Computed values

Task: estimate the MACE-MPA-0 (machine-learned potential) result for Ta₂W in P1̄.
Answer: ΔHf -0.05 eV atom⁻¹

Q: What does PBEsol give for BeCdSSe in P3m1?
A: The ΔHf is -0.67 eV atom⁻¹.